Simulation summary

r²SCAN ΔSCF on r²SCAN+rVV10 geometries predicts that a Cl atom (in Cl5Si2; bonded to Si; one of 5 alike) of the adsorbed product of the step O-H* + Si2Cl6 → O-Si(SiCl3)Cl2* + HCl (SiCl3 = trichlorosilyl) on hydroxylated wurtzite ZnO(10-10), with 3.0 terminal OH, 3.0 bridging OH and 3.0 H2O per nm² (coverage 0.75 per nm²) (remark: not checked against measurements; the product may have lower forms) has a Cl 2p3/2 binding energy shift relative to Cl bonded to Si in gas-phase Si2Cl6 of -1.47 eV, an initial-state term of ΔEB(Cl 2p3/2) relative to Cl attached to Si in Si2Cl6 gas of -0.56 eV and an electronic relaxation part of the chlorine 2p3/2 XPS shift, referenced to Cl attached to Si in Si2Cl6 vapour of -0.91 eV.
RPBE//r²SCAN+rVV10 predicts that the reaction Co(C5H5)(CO)* → Co(C5H5)* + CO* (further dissociation; following CoCp(CO)2 → Co(C5H5)(CO)* + CO*; the grafted Co is bonded to three Cu of the surface) on unpassivated Cu(111) surface (0.88 nm² cell) (remark: not checked against measurements) has a reaction energy of 0.74 eV and a ΔEr to the product at the lowest-energy site found of 0.66 eV.
PBEsol at r²SCAN's lattice gives an arsenic-for-nitrogen substitution next to a boron-for-gallium substitution in hexagonal gallium nitride (charge 0, Cs symmetry, local vibrational mode: the highest of 5) a harmonic frequency ω of 820 1/cm.
scalar-relativistic MP2 predicts that a free pair of neutral rhenium and osmium atoms (lowest electronic state found, relative to the separate atoms) (remark: not checked against measurements; lacks spin-orbit coupling, which matters here; less sure, as one determinant describes the pair poorly; far from CCSD(T), as second order isn't enough) has an interatomic potential at 1.8 Å of -2.689 eV.
r²SCAN-D4/SMD//B3LYP-D4 with no outer waters and a literature proton hydration energy gives the dissociation step [Ru(C2H4NO2)(H2O)4]⁺ = [Ru(C2H4NO2)(OH)(H2O)3] + H⁺ (aqueous) (ligand, in any protonation state: glycinate) (remark: the same calculation in ωB97M-V/SMD missed its lab check; the method's mean absolute error on like measurements is 4.0 log units) a −log Ka at 25 °C of 11.1.
r²SCAN gives a lutetium-for-hafnium substitution next to a tin-for-hafnium substitution in baddeleyite-type hafnium oxide (charge -1) (remark: such values missed their lab check) an initial-state O 1s core-level binding-energy shift relative to the perfect crystal (single atom 3.1 Å from the defect center, lower value of the 2 inequivalent sites at that distance) of -0.63 eV, an initial-state O 1s core-level binding energy shift relative to the pristine crystal for an atom 3.1 Å from the defect center (higher value of 2 inequivalent site types at that distance) of -0.47 eV, an O 1s binding energy shift relative to defect-free bulk in the initial-state approximation (single atom 3.2 Å from the defect centre) of -0.07 eV, an O 1s binding energy shift relative to defect-free bulk in the initial-state approximation (single atom 3.6 Å from the defect centre) of 0.10 eV, an O 1s binding energy shift relative to defect-free bulk in the initial-state approximation (single atom 3.9 Å from the defect centre) of -0.40 eV and an O 1s binding energy shift relative to defect-free bulk in the initial-state approximation (single atom 4.0 Å from the defect centre) of 0.05 eV.
PBEsol ΔSCF on r²SCAN+rVV10 geometries gives a surface Ga atom (bonded to 3 O, and to Cl of the adsorbate; 0.1 Å above the adsorbate-free surface's top heavy atom; Ga-O 1.77 to 1.91 Å, Ga-adsorbate Cl 2.31 Å; one of 2 alike) beside reacted HfCl4 (split into Cl3Hf (on Ga and O) and Cl (on Ga)) on bare β-Ga2O3(010) (coverage 0.73 per nm²) (remark: its lab check passed, but had no case like this; the surface is metastable, as it has a lower form; other products may be lower) a Ga 2p3/2 chemical shift referenced to the substrate's own Ga 2p3/2 line of 0.14 eV.
RPBE on rescaled rev-vdW-DF2 geometries gives N-terminated ε-TaN(10-11) with one Ta atom 0.9 Å below the surface replaced by Zr (remark: the same calculation in rev-vdW-DF2 missed its lab check on pure metals) a substitution energy of Zr for Ta relative to bulk Zr and bulk Ta of -1.02 eV and an energy change on moving the impurity to this site from an equivalent site 3.3 Å below the surface of -0.47 eV.
rev-vdW-DF2 gives the reaction SiH3SiH* → SiH3* + SiH* on Si/Ti-terminated Ti5Si3(0001) (remark: the program warned about an electronic state; an earlier saddle may be higher) a Si–Si separation in the transition state of the bond undergoing scission of 2.90 Å, a magnitude of the imaginary frequency at the transition state in the rigid-slab approximation of 40 1/cm, a net Bader charge of the adsorbate at the transition state of -0.92 e and a ZPE correction to Ea,fwd of -0.03 eV.
r²SCAN+rVV10 predicts that a bilayer of GaSe-type Ga2SeTe (Te-Ga-Ga-Se from the bottom) on GaSe-type Ga2SeTe (Se-Ga-Ga-Te from the bottom) with its upper layer shifted 5/12 of the cell's long diagonal from AbbA AbbA stacking (sites lettered from the bottom, anions in capitals, AbbA BccB is at 1/3) (remark: not checked against measurements) has an E_rel (reference: AbbA BccB stacking) of 8.60 meV per unit cell, a perpendicular distance between facing atomic planes of neighbouring layers of 3.669 Å and an electrostatic potential jump from the vacuum below to the vacuum above of -18.0 mV.
r²SCAN+rVV10 gives the band of the antisymmetric Si-C stretch of CH3 bonded to Si (mixed with the rock of CH3 bonded to Si; one mode per cell) at the reacting site before the step O-SiMe3* + ZnEt2 → O-ZnEt* + SiMe3Et (earlier: SiMe3(NMe2) binds at O-H and loses NMe2 as HNMe2) on hydroxylated α-cristobalite SiO2(101) (single silanols, 4.9 OH/nm²) (1.6 nm² cell) (remark: less sure, as it couples to atoms that were held) an assigned motion's contribution to the vibrational band of 43 %.
HSE06 on r²SCAN geometries gives an O atom (bonded to 1 In and 3 Zn; 2.69 Å from the defect) at an O vacancy with one H 2.0 Å away (charge -1; as H on metal; the missing O was bonded to 3 In and 1 Zn; the metals nearest to the vacant site are Zn at 1.5 Å, In at 2.0 Å, In at 2.3 Å, In at 2.8 Å and In at 3.0 Å) in amorphous In-Zn oxide (In:Zn = 1:1) (remark: such values missed their lab check; a learned potential made the glass; it may ionize in a larger cell; metals trap two of the electrons, and in HSE06 such forms are almost never as stable as charge +1) a ¹⁷O NMR quadrupolar coupling parameter C_Q of -0.92 MHz.
HSE gives a near-interfacial V_Si center in a SiO2-on-Si(111) stack (4.9 Å into the Si from interface 1, at a site bonded to 4 Si) (remark: one site in one model; one charge is only metastable; a nearby site is lower; a lower state of another sort isn't counted; this method missed its lab check) a Fermi energy relative to the Si VBM at which charge states +2 and +1 are equally stable of -0.26 eV, a trap level depth Ec − Et for the +2/+1 transition, relative to Ec of silicon of 1.38 eV, an Et − Ev (+2/+1), a-SiO2 of 3.24 eV, a trap depth below the conduction band of amorphous SiO2, +2/+1 transition of 4.23 eV, a Fermi energy relative to the Si VBM at which charge states +1 and 0 are equally stable of -0.03 eV and a trap level depth Ec − Et for the +1/0 transition, relative to Ec of silicon of 1.15 eV.
LAK on r²SCAN geometries gives an In atom (bonded to 6 O; 2.53 Å from the defect) at interstitial H (charge -1; as H on metal; nearest metals In at 2.1 Å, In at 2.2 Å, In at 2.4 Å, In at 2.5 Å and In at 3.2 Å) in amorphous form of In2O3 (remark: such values missed their lab check, which had only other elements; a learned potential made the glass; usually not the lowest form at this charge; includes a lasting rearrangement of the glass) a ¹¹⁵In quadrupolar coupling constant C_Q of -312 MHz.
HSE06-D3(BJ) gives the band of the antisymmetric Al-N stretch of N bonded to three Al and Hf (the 3rd highest in wavenumber of 3 such; one mode per cell) at the reacting site after the step Hf(NMe2)4 → Hf(NMe2)3* + NMe2* on adsorbate-free AlN(10-10) (0.9 nm² cell) (remark: the product may have lower forms) a harmonic frequency ω of 684 1/cm.
HISS + transition-state theory with r²SCAN prefactors predicts that H interstitial in amorphous In-Ta-O (In:Ta = 5:1) (mean over sites) (remark: a learned potential made the glass; not checked against measurements; leaves out hops that are too fast for the theory, which lowers the mean) has a log10(rate/s⁻¹) at T = 400 °C, Grotthuss-type proton hop from O to O with the lowest barrier, charge +1 of 8.1.